DFT results

Crystal & Space group & Case & Functional & Remark & Result \\
\hline
cobalt aluminide (CoAl) & Pm-3m & unsupported (110) film with a thickness of 1.2 nm, made, slab of 6 atomic layers, ordered F adlayer (8.9 atoms/nm²) on the top surface, 300 K, transport along [1-10] & PBEsol & not checked against measurements & ballistic conductance per width (Fermi level shifted by -0.2 eV) 6.49 G₀/nm; ballistic conductance per width (Fermi level shifted by -0.1 eV) 6.21 G₀/nm; ballistic conductance per width (Fermi level shifted by +0.1 eV) 4.86 G₀/nm; ballistic conductance per width (Fermi level shifted by +0.2 eV) 5.19 G₀/nm \\
Pt & Fm-3m & free-standing 0.23 nm thick (111) film, 1 atomic layer, 300 K, current along [1-21] & RPBE on rescaled PBEsol geometries & not checked against measurements & ballistic conductance per width (Fermi level shifted by -0.2 eV) 10.1 G₀/nm; ballistic conductance per width (Fermi level shifted by -0.1 eV) 8.16 G₀/nm; ballistic conductance per width (Fermi level shifted by +0.1 eV) 6.65 G₀/nm; ballistic conductance per width (Fermi level shifted by +0.2 eV) 6.10 G₀/nm \\
nickel monosilicide (NiSi) & Pnma & unsupported (001) film with a thickness of 0.84 nm, made, 12 atomic layers thick, terminated on each side by Si 0.59 Å above the next Ni plane before relaxation, ordered top-side H adsorption at 5.9×10¹⁴ atoms/cm², [100] transport at 300 K & r2SCAN & not checked against measurements & ballistic conductance per width 3.83 G₀/nm; ballistic conductance per cross-sectional area 0.355 ×10¹⁵ S/m²; ratio to the bulk's ballistic conductance per area 0.548; ratio to the bulk's conductivity (at the same constant relaxation time) 0.231 \\
Al3Sc & Pm-3m & free-standing 1.89 nm thick (111) film, 8 atomic layers, with 3.5 F atoms/nm² adsorbed in an ordered layer on the top face, 300 K, current along [1-21] & RPBE on rescaled r2SCAN geometries & not checked against measurements & ballistic conductance per width (Fermi level shifted by -0.2 eV) 8.89 G₀/nm; ballistic conductance per width (Fermi level shifted by -0.1 eV) 8.11 G₀/nm; ballistic conductance per width (Fermi level shifted by +0.1 eV) 7.89 G₀/nm; ballistic conductance per width (Fermi level shifted by +0.2 eV) 8.00 G₀/nm \\
CoSi2 & Fm-3m & free-standing 0.61 nm thick (111) film, 6 atomic layers, both faces Si-terminated and cut 0.77 Å above the next Co layer, with 8.2 H atoms/nm² adsorbed in an ordered layer on the top face, 300 K, current along [1-21] & r2SCAN & not checked against measurements & ballistic conductance per width (Fermi level shifted by -0.2 eV) 5.69 G₀/nm; ballistic conductance per width (Fermi level shifted by -0.1 eV) 5.01 G₀/nm; ballistic conductance per width (Fermi level shifted by +0.1 eV) 3.68 G₀/nm; ballistic conductance per width (Fermi level shifted by +0.2 eV) 3.75 G₀/nm \\
gold (Au) & Fm-3m & unsupported (111) film with a thickness of 0.48 nm, made, d = 2 ML, current parallel to [1-21], T = 300 K & PBEsol + non-self-consistent spin-orbit coupling on rescaled r2SCAN geometries & not checked against measurements & ballistic conductance per width (Fermi level shifted by -0.2 eV) 5.29 G₀/nm; ballistic conductance per width (Fermi level shifted by -0.1 eV) 5.60 G₀/nm; ballistic conductance per width (Fermi level shifted by +0.1 eV) 5.80 G₀/nm; ballistic conductance per width (Fermi level shifted by +0.2 eV) 5.65 G₀/nm \\
Ni2Si & Pnma & free-standing 0.7 nm thick (001) film, 12 atomic layers, both faces Ni-terminated and cut 0.64 Å above the next Si layer, 300 K, current along [100] & PBEsol on rescaled r2SCAN geometries & not checked against measurements & ballistic conductance per width 6.21 G₀/nm; ballistic conductance per cross-sectional area 0.688 ×10¹⁵ S/m²; ratio to the bulk's ballistic conductance per area 1.00; ratio to the bulk's conductivity (at the same constant relaxation time) 0.959 \\
aluminum (Al) & Fm-3m & unsupported (110) film with a thickness of 0.71 nm, made, d = 5 ML, current parallel to [001], T = 300 K & PBEsol on rescaled r2SCAN geometries & not checked against measurements & ballistic conductance per width 9.30 G₀/nm; ballistic conductance per cross-sectional area 1.01 ×10¹⁵ S/m²; ratio to the bulk's ballistic conductance per area 0.656; ratio to the bulk's conductivity (at the same constant relaxation time) 0.599 \\